Calculated properties

InPd3 (Pm-3m), Sb(In) center, 1/8 substitution
functional: r2SCAN+D3(BJ)-ATM
substitution energy E_sub: 0.0 eV

Fe3Al (P4/mmm), Cu substituting for Fe (next to 4 Al and 10 Fe), 1 in 24
functional: r²SCAN
substitution energy E_sub: 0.3 eV

Sc5CCl8 (C2/m), S(Cl) center (site 2 of 4), 1/16 substitution
functional: PBEsol
substitution energy E_sub: 0.5 eV

CsCl-type OsSi, Cu(Os) center, 1/16 substitution
functional: r²SCAN
substitution energy E_sub: 2.2 eV

ScRbTe2 (R-3m), Sb(Te) center, 1/14 substitution
functional: PBEsol
remark: doubtful: the k-mesh, or the interpolation on it, may be too coarse
substitution energy E_sub: 1.8 eV

Ag5Pt7 (P2/m), Zn(Ag) center (next to 5 Ag and 7 Pt), 1/10 substitution
functional: HSE06
substitution energy E_sub: -1.3 eV

Al4Ga2N3P3 (P3m1), Sn(Ga) center (4-fold site), 1/8 substitution
functional: PBEsol
remark: doubtful
substitution energy E_sub: 1.6 eV

InPtSr (P31m), Sn(In) center, 1/9 substitution
functional: PBEsol
substitution energy E_sub: -0.3 eV

D022 Al3Nb, Hg(Al) center (site 2 of 2), 1/27 substitution
functional: PBEsol
substitution energy E_sub: 1.0 eV

alpha-WP2, S(P) center (8-fold site), 1/24 substitution
functional: r²SCAN
substitution energy E_sub: 0.6 eV

W3NbS2Se6 (Imm2), Al(W) center (next to 6 Se), 1/6 substitution
functional: HSE06+D3(BJ)
remark: doubtful: it includes the strain energy of another functional's geometry
substitution energy E_sub: 3.0 eV

ordered Sc0.25In0.25Al0.5N (C2/m), Hg(Al) center, 1/8 substitution
functional: MACE-MPA-0 (machine-learned potential)
substitution energy E_sub: 6.0 eV

CdZnS2 (I-4m2), Al substituting for Zn, 1 in 8
functional: AM05
remark: doubtful: it includes the strain energy of another functional's geometry
substitution energy E_sub: 0.7 eV

ordered Mg0.5Cd0.5Se (P3m1), As(Se) center (site 5 of 6), 1/24 substitution
functional: PET-OMat-S (machine-learned potential)
substitution energy E_sub: 2.5 eV

Ta2Ba4O9 (P63/m), Lu(Ba) center (site 3 of 3), 1/8 substitution
functional: r2SCAN+D3(BJ)
remark: doubtful: it includes the strain energy of another functional's geometry
substitution energy E_sub: 0.5 eV

Cu7Si (Fm-3m), Ga(Si) center, 1/4 substitution
functional: r2SCAN+SOC
remark: doubtful: it includes the strain energy of another functional's geometry
substitution energy E_sub: -0.1 eV

Cd2MgSSe2 (Imm2), Bi(Se) center, 1/10 substitution
functional: r²SCAN
substitution energy E_sub: 3.1 eV

Zn3BeS4 (P-43m), Al(Zn) center, 1/12 substitution
functional: PET-OMat-S (machine-learned potential)
substitution energy E_sub: 0.2 eV

In4NP2As (Pm), Si(As) center, 1/4 substitution
functional: MACE-MPA-0 (machine-learned potential)
substitution energy E_sub: 1.3 eV

Sn2Ge5 (Cm), As(Ge) center (site 3 of 10), 1/30 substitution
functional: HSE06
remark: doubtful
substitution energy E_sub: 0.2 eV

ZnSr2TeO6 (C2/m), N(O) center (5-fold site), 1/24 substitution
functional: r²SCAN
substitution energy E_sub: 5.1 eV

Al2Ru3Mo (P4/mmm), Ni(Al) center, 1/8 substitution
functional: MACE-MPA-0 (machine-learned potential)
substitution energy E_sub: 2.1 eV

ZrSnS2Se2 (C2/m), Bi substituting for Se (next to 1 Sn and 2 Zr), 1 in 8
functional: HSE06+D3(BJ)
substitution energy E_sub: 1.4 eV

Nb5Se4 (I4/m), Li(Nb) center (7-fold site), 1/15 substitution
functional: optB88-vdW
remark: doubtful: it includes the strain energy of another functional's geometry
substitution energy E_sub: -1.1 eV

BaSi4O9 (P-6c2), Li substituting for Si (6-fold site), 1 in 8
functional: PBEsol
substitution energy E_sub: 10.2 eV

BiAuMgTe3 (P21/m), Cd(Mg) center, 1/4 substitution
functional: PET-MAD-S 1.6 (machine-learned potential)
substitution energy E_sub: 1.0 eV

VHfS4 (P-3m1), Ti(V) center, 1/6 substitution
functional: r2SCAN+D3(BJ)
substitution energy E_sub: -1.6 eV

BaRu2AsP (I4mm), Pb substituting for As, 1 in 5
functional: PBEsol
substitution energy E_sub: 2.1 eV

Au2Ti (I4/mmm), Ge(Ti) center, 1/9 substitution
functional: SevenNet-l3i5 (machine-learned potential)
substitution energy E_sub: 1.6 eV

Ta2WMoSe8 (P3m1), V substituting for Ta (site 2 of 2), 1 in 6
functional: r2SCAN+D3(BJ)
remark: doubtful: it includes the strain energy of another functional's geometry
substitution energy E_sub: 0.0 eV

RbScCr2O8 (C2/m), F substituting for O (site 1 of 3), 1 in 24
functional: HSE06
substitution energy E_sub: -1.3 eV

GaIn6 (C2/m), Si(In) center (next to 2 Ga and 10 In), 1/24 substitution
functional: WC
remark: doubtful: it includes the strain energy of another functional's geometry
substitution energy E_sub: 0.9 eV